Simulation summary

r²SCAN+rVV10 run on acetone adsorbed on hydroxylated α-Al2O3(0001), with 15.3 bridging OH per nm², adsorbed as the whole molecule, 0.73 per square nanometre (remark: not checked against measurements) finished: adsorption energy (negative if bound) = -0.64 eV
rev-vdW-DF2//r²SCAN+rVV10 run on EtSH adsorbed on amorphous Si2N2O with 1.7 NH2, 3.4 OH and 3.4 NH per nm², coverage 0.85 per nm², intact (remark: not checked against measurements; one small patch, and a learned potential made the glass; the surface is metastable, as it has a lower form) finished: adsorption energy (negative if bound) = -0.51 eV
r²SCAN+rVV10 run on ZrCp(NMe2)3 adsorbed on Si(111), with one CH3 on each top Si atom, coverage 0.87 per nm², intact (remark: not checked against measurements) finished: adsorption energy (negative if bound) = -0.58 eV
r²SCAN+rVV10 run on atomic O adsorbed on Ge(100)-(2×1), with one Cl on each dimer atom, coverage 0.78 per nm² (remark: not checked against measurements; a bond of the surface opens) finished: adsorption energy (negative if bound) = -5.47 eV, adsorption energy (against half a free O2 molecule) = -2.64 eV
CCSD(T)-corrected RPA+rSE//r²SCAN+rVV10 run on HCl adsorbate on the (101) surface of α-cristobalite SiO2 bearing 2.4 Me3SiO– and 2.4 OH groups per nm², adsorbed as the whole molecule, 0.61 per square nanometre (remark: not checked against measurements; distant slab atoms move, so it may depend on the cell's size; one of several forms of this termination) finished: adsorption energy (negative if bound) = -0.39 eV
rev-vdW-DF2 run on SiBr4 adsorbed on the Si-terminated HfSi(210) surface (b < c < a) (remark: this method missed its lab check) finished: adsorption energy (negative if bound) = -0.91 eV, formation energy (against HBr(g), SiH4(g) and H2(g)) = -3.90 eV
RPBE//rev-vdW-DF2 run on NiF2 adsorbate on the Ni/Si-terminated NiSi(111) facet (remark: the same calculation in rev-vdW-DF2 missed its lab check; some starts fell apart, so it may be short-lived) finished: adsorption energy (negative if bound) = -3.44 eV, formation energy (against Ni(s), HF(g) and H2(g)) = -1.39 eV
rev-vdW-DF2 run on AlBr3 adsorbed on Al-terminated γ-TiAl(110) (remark: this method missed its lab check) finished: adsorption energy (negative if bound) = -2.12 eV, formation energy (against Al(s), HBr(g) and H2(g)) = -5.11 eV
HSE06-D3//r²SCAN+rVV10 run on O3 on a GaN(0001) slab with OH on three out of four top Ga atoms and H2O on the others, adsorbed as the whole molecule, 0.95 per square nanometre (remark: not checked against measurements; the slab has an unscreened polarization field; the surface is metastable, as it has a lower form) finished: adsorption energy (negative if bound) = -0.20 eV
r²SCAN+rVV10//rev-vdW-DF2 run on Ir(CH2CHCH2)(CO)3 adsorbate on the Al/Ir-terminated IrAl(110) facet (remark: the same calculation in rev-vdW-DF2 missed its lab check; some starts fell apart, so it may be short-lived) finished: adsorption energy (negative if bound) = -4.06 eV, formation energy (against Ir(s), CH4(g), H2O(g) and H2(g)) = 6.83 eV
rev-vdW-DF2 run on adsorbed SiH2Cl2 on the silicon-terminated (111) surface of CoSi2 already bearing 5.4 SiCl per square nanometer, supercell area of 1.12 nm² (remark: this method missed its lab check on clean surfaces) finished: adsorption energy (negative if bound) = -0.51 eV, change in adsorption energy from the clean surface (positive if weaker) = -0.15 eV
rev-vdW-DF2//r²SCAN+rVV10 run on adsorbed NH on a fluorinated monoclinic HfO2 (-111) surface carrying 18.3 F atoms per nm², adsorbed as the whole molecule, 0.76 per square nanometre (remark: not checked against measurements; the surface is metastable, as it has a lower form; a bond of the surface opens) finished: adsorption energy (negative if bound) = -1.89 eV